Calculated properties

Crystal  Symmetry  Functional  Result
InBr2  Pnna  r2SCAN+rVV10  m_h* along c 0.71 m_0; m_h* (∥ a) 2.1 m_0; effective mass of holes in the b direction 13 m_0
rhombohedral CoC34O4  R-3m  r2SCAN+rVV10  in-plane (ab) hole effective mass 1.6 m_0; m_h* along c 0.90 m_0
Mg3In2S6  R3  r2SCAN+rVV10  in-plane (ab) hole effective mass 5.9 m_0; m_h* along c 0.75 m_0
Ba3Al4O9  P-1  r2SCAN  effective mass of holes at 6° to the a-axis 5.0 m_0; hole effective mass m_h* at 12° from the b* axis 20 m_0